hafnium ruthenium bismuth arsenide Hf3Ru3BiAs2 [P3, No. 143] by PBE -> density of states within about 0.4 eV of the Fermi level 0.511 states/eV per atom
LaY intermetallic [R3m, No. 160], neutral Vac_La center (site 1 of 3), 24-atom cell by LDA -> density of states within about 0.4 eV of the Fermi level 1.550 states/eV per atom
manganese nickel phosphide MnNiP [P-62m, No. 189] by LDA -> density of states within about 0.4 eV of the Fermi level 0.701 states/eV per atom, largest spin moment on one atom 2.215 μB
Sn3SiGe2 [Imm2, No. 44] by vdW-DF-cx -> density of states within about 0.4 eV of the Fermi level 0.131 states/eV per atom
strontium hafnium ruthenium oxide Sr2HfRuO6 [I4/m, No. 87], Na_Sr center, 1 in 6 by PBEsol -> density of states within about 0.4 eV of the Fermi level 0.270 states/eV per atom, spin polarisation near the Fermi level -47.12 %, net spin moment of the cell 7 μB, largest spin moment on one atom 1.185 μB
NbW3S5Se3 [Cm, No. 8] by rev-vdW-DF2 (remark: doubtful) -> density of states within about 0.4 eV of the Fermi level 0.255 states/eV per atom
tungsten tantalum nitride WTaN2 [P-6m2, No. 187], neutral N_i center, 36-atom cell by rev-vdW-DF2 -> density of states within about 0.4 eV of the Fermi level 0.349 states/eV per atom
Zr4CN3 [R-3m], O substituting for N (site 2 of 2), 16.7% O by PBE -> density of states within about 0.4 eV of the Fermi level 0.321 states/eV per atom